{"formula": "tetragonal As2CuLa2O2Rh", "sg": "P-4m2", "xc": "r2SCAN meta-GGA", "remark": "without LO-TO splitting", "highest-frequency Γ mode without LO–TO splitting [1/cm]": 408}
{"formula": "orthorhombic CrO4Sc", "sg": "Fddd", "xc": "r²SCAN+U", "remark": "without LO-TO splitting", "highest-frequency Γ mode without LO–TO splitting [1/cm]": 912}
{"formula": "rhombohedral Bi2CaO6Pd", "sg": "R3", "xc": "r2SCAN meta-GGA", "remark": "without LO-TO splitting", "highest-frequency Γ mode without LO–TO splitting [1/cm]": 640}
{"formula": "monoclinic NaNd2O6Ru", "sg": "P2_1/c", "xc": "r2SCAN meta-GGA", "remark": "without LO-TO splitting", "highest-frequency Γ mode without LO–TO splitting [1/cm]": 681}
{"formula": "rhombohedral Pr(HCO2)3 (praseodymium formate)", "sg": "R3m", "xc": "r2SCAN meta-GGA", "remark": "without LO-TO splitting", "highest-frequency Γ mode without LO–TO splitting [1/cm]": 3035}
{"formula": "CaTa2O6", "sg": "Pm-3", "xc": "r2SCAN meta-GGA", "remark": "has imaginary modes; without LO-TO splitting", "highest-frequency Γ mode without LO–TO splitting [1/cm]": 963}
{"formula": "orthorhombic GaMgS4Sc", "sg": "Pnma", "xc": "r2SCAN meta-GGA", "remark": "without LO-TO splitting", "highest-frequency Γ mode without LO–TO splitting [1/cm]": 406}
{"formula": "tetragonal AgAlCd2Se4", "sg": "I-42m", "xc": "r²SCAN+rVV10", "remark": "without LO-TO splitting", "highest-frequency Γ mode without LO–TO splitting [1/cm]": 353}
{"formula": "monoclinic B2Na4O5", "sg": "C2/c", "xc": "r2SCAN meta-GGA", "remark": "without LO-TO splitting", "highest-frequency Γ mode without LO–TO splitting [1/cm]": 1387}
{"formula": "SrCu2SiS4", "sg": "I-42m", "xc": "r2SCAN meta-GGA", "remark": "without LO-TO splitting", "highest-frequency Γ mode without LO–TO splitting [1/cm]": 521}
{"formula": "monoclinic InO9Ta3", "sg": "P2_1/m", "xc": "r2SCAN meta-GGA", "remark": "has imaginary modes; without LO-TO splitting", "highest-frequency Γ mode without LO–TO splitting [1/cm]": 962}
{"formula": "monoclinic As2MnO8Sr", "sg": "C2/m", "xc": "r²SCAN+U", "remark": "without LO-TO splitting", "highest-frequency Γ mode without LO–TO splitting [1/cm]": 922}
{"formula": "trigonal Bi4SnTe7", "sg": "P-3m1", "xc": "r²SCAN+rVV10", "remark": "without LO-TO splitting", "highest-frequency Γ mode without LO–TO splitting [1/cm]": 145}
{"formula": "trigonal Fe3NbO14Si2Sr3", "sg": "P321", "xc": "r²SCAN+U", "remark": "without LO-TO splitting", "highest-frequency Γ mode without LO–TO splitting [1/cm]": 986}
{"formula": "Cu2Mn(AsO4)2", "sg": "P-1", "xc": "r²SCAN+U", "remark": "without LO-TO splitting", "highest-frequency Γ mode without LO–TO splitting [1/cm]": 858}
{"formula": "triclinic La4O12Ti3", "sg": "P-1", "xc": "r2SCAN meta-GGA", "remark": "has imaginary modes; without LO-TO splitting", "highest-frequency Γ mode without LO–TO splitting [1/cm]": 727}
{"formula": "monoclinic CoO6Sr3Zn", "sg": "C2/c", "xc": "r²SCAN+U", "remark": "without LO-TO splitting", "highest-frequency Γ mode without LO–TO splitting [1/cm]": 606}
{"formula": "orthorhombic FeMgO4Sn", "sg": "Imma", "xc": "r²SCAN+U", "remark": "has imaginary modes; without LO-TO splitting", "highest-frequency Γ mode without LO–TO splitting [1/cm]": 632}
{"formula": "rhombohedral O13Te6Zn", "sg": "R-3", "xc": "r2SCAN meta-GGA", "remark": "without LO-TO splitting", "highest-frequency Γ mode without LO–TO splitting [1/cm]": 781}
{"formula": "hexagonal Ba3O9Ru2Ta", "sg": "P6_3/mmc", "xc": "r2SCAN meta-GGA", "remark": "has imaginary modes; without LO-TO splitting", "highest-frequency Γ mode without LO–TO splitting [1/cm]": 799}
{"formula": "tetragonal BaCuFTe", "sg": "P4/nmm", "xc": "r2SCAN meta-GGA", "remark": "has imaginary modes; without LO-TO splitting", "highest-frequency Γ mode without LO–TO splitting [1/cm]": 249}
{"formula": "monoclinic As2O9Zr2", "sg": "C2/m", "xc": "r2SCAN meta-GGA", "remark": "without LO-TO splitting", "highest-frequency Γ mode without LO–TO splitting [1/cm]": 977}
{"formula": "monoclinic B4F2Gd4O11", "sg": "C2/c", "xc": "r2SCAN meta-GGA", "remark": "without LO-TO splitting", "highest-frequency Γ mode without LO–TO splitting [1/cm]": 1391}
{"formula": "orthorhombic CaS4Sc2", "sg": "Pnma", "xc": "r2SCAN meta-GGA", "remark": "without LO-TO splitting", "highest-frequency Γ mode without LO–TO splitting [1/cm]": 396}